Simulation summary

Within hybrid DFT (HSE06), a Pd substitutional ($\mathrm{Pd_{Ge}}$) in diamond-cubic germanium [Fd$\bar{3}$m] (remark: a further charge may be stable; this method missed its lab check) is found to have a highest stable charge state of 0.00 e.